First-principles data

When unstrained NbO (NaCl type, Pm-3m) is measured, the band gap is 0 eV (a metal, no gap).
Task: estimate the SOGGA result for rhombohedral NbO (space group R-3m) (in the VO lattice).
Answer: calculated energy gap 0.00 eV

Q: What does PET-OMat-S (machine-learned potential) give for tetragonal YCo2Si2 (space group I4/mmm)?
A: The softest optical mode frequency at q = 0 (negative if unstable) is 172.7 cm⁻¹.

Experimentally, ZnSe0.5Te0.5 (alloy, F-43m) at ambient pressure has a band gap of 2.3 eV.
Q: What does RS-DDH give for trigonal Zn2SeTe (space group P3m1) (under 0.5 GPa pressure)?
A: The calculated energy gap is 1.48 eV.

Task: estimate the PET-OMAD-S (machine-learned potential) result for In4N2PAs (space group Pm).
Answer: atomic volume 20.8 A^3/atom

Q: What does PBEsol give for CaIrGe2 (space group R-3m)?
A: The C13 is 51.62 GPa, the C33 is 83.07 GPa, the C44 is 43.18 GPa, the Hill-averaged Poisson ratio is 0.345, the polycrystalline longitudinal sound velocity is 3.914 km s⁻¹ and the polycrystalline transverse sound velocity is 1.904 km s⁻¹.

Q: What does HSE06+D3(BJ) give for rhombohedral RaAlInBr6 (space group R3)?
A: The highest Γ-point phonon frequency of the simulation cell is 383.4 cm⁻¹ and the mixing energy relative to RaIn2Br6 and RaAl2Br6 in the R3 structure is -8.927 meV/atom.

Q: What does PBEsol give for orthorhombic Pt2PdAl (space group Fmmm)?
A: The bulk modulus B_0 is 227 GPa.

Task: estimate the PBEsol result for hexagonal SiGe (space group P-6m2).
Answer: calculated minimum direct band gap 0.600 eV

Q: What does HSE06 give for tetragonal CsCd2GaSe4 (space group I-42m)?
A: The calculated energy gap is 1.11 eV.

Q: What does M11 give for cubic IrAsTe (space group P2_13)?
A: The calculated energy gap is 6.02 eV.

Task: estimate the WC result for orthorhombic LiFeBr4 (space group Cmmm).
Answer: maximum site-projected spin moment 3.506 μ_B

Measurements on Zn2GeO4 (R-3) find a band gap of 4.68 eV.
Task: estimate the mBJ result for tetragonal Zn2GeO4 (space group I-42m).
Answer: calculated energy gap 4.36 eV